First-principles data

Q: What does r2SCAN+D3(BJ) give for monoclinic HfZr2TiS8 (Pm)?
A: The V/N is 21.8 Å3/atom.

Q: What does HSE06 give for a cubic MgAg2Zn(1 1 0) slab (Fm-3m) (4.5 Å thick film) (remark: doubtful)?
A: The electronic DOS in a window of about ±0.2 eV centered on the Fermi energy is 0.423 states/eV per atom.

Task: estimate the SCAN+rVV10 result for the Ir_Rh defect (4-fold site) in tetragonal MnRh5Se8 (I-4m2) (1/10 substitution) (remark: doubtful).
Answer: electronic DOS in a window of about ±0.4 eV centered on the Fermi energy 0.378 states/eV per atom, spin polarization ratio near the Fermi energy 5.56 %, total spin moment per cell 4.114 μ_B and maximum local spin moment 3.831 μ_B

Task: estimate the PET-OMat-S (machine-learned potential) result for tetragonal Mg3HfPd4 (P4/mmm) (remark: without LO-TO splitting).
Answer: ω_max(Γ) 282 cm-1

Task: estimate the HSE06 result for the (110) surface of NbPdGa (I4mm) (10.2 Å film).
Answer: calculated band gap 0.00 eV

Task: estimate the PBEsol+DMFT result for a trigonal Hf2VN3(10-10) slab (P-3m1) (8.1 Å thick film).
Answer: largest persistent d-electron local moment in the paramagnet 1.023 μ_B, largest instantaneous d-electron local moment 2.028 μ_B and quasiparticle mass renormalization 1.342

Q: What does MS-PBEl give for the Ag_Ir defect in Cu3Au-type TaIr3 (1/24 substitution) (remark: doubtful: it includes the strain energy of another functional's geometry)?
A: The substitution energy E_sub is 2.19 eV.

Q: What does HISS give for a monoclinic Ag4SiSe4(0 1 0) slab (Cm) (8.8 Å thick film)?
A: The ionisation energy is 6.30 eV.

Task: estimate the r²SCAN result for an orthorhombic HfZr2Ti2N5(0 1 0) slab (Immm) (8.9 Å thick film).
Answer: E_vac − E_F 2.24 eV

Task: estimate the r²SCAN result for tetragonal IrCo3Ag3Cu (P-4m2).
Answer: electronic DOS in a window of about ±0.4 eV centered on the Fermi energy 0.682 states/eV per atom, spin polarization ratio near the Fermi energy -61.72 % and maximum local spin moment 2.094 μ_B

Q: What does MACE-MPA-0 (machine-learned potential) give for a monoclinic Mg3Ag2Ga9(0 1 0) slab (C2/m) (9.6 Å thick film)?
A: The specific surface energy is 0.61 J m⁻².

Q: What does HSE06 give for a tetragonal Ir5ZnAl4(1 0 1) slab (P4/mmm) (11.7 Å thick film)?
A: The electronic DOS in a window of about ±0.2 eV centered on the Fermi energy is 0.204 states/eV per atom.

Q: What does BEEF-vdW give for the neutral Ba_i defect in tetragonal BaMg4Ge3 (P4/mmm) (simulation box of 32 atoms)?
A: The electronic DOS in a window of about ±0.4 eV centered on the Fermi energy is 0.208 states/eV per atom.

Task: estimate the HSE06+D3(BJ) result for the neutral S_Se defect (site 5 of 6) in trigonal TaSn3S2Se6 (P3m1) (36-atom supercell, elemental reference states) (remark: doubtful: it includes the strain energy of another functional's geometry).
Answer: formation energy E_f -0.26 eV

Task: estimate the PET-OMat-S+D3(BJ) (machine-learned potential) result for tetragonal MgAl2Se4 (I-42m).
Answer: V/N 24.5 Å3/atom

Task: estimate the LDA result for the (001) surface of YCo4Sn6 (I-42m) (9.3 Å film) (remark: doubtful: it includes the strain energy of another functional's geometry).
Answer: specific surface energy 1.29 J m⁻²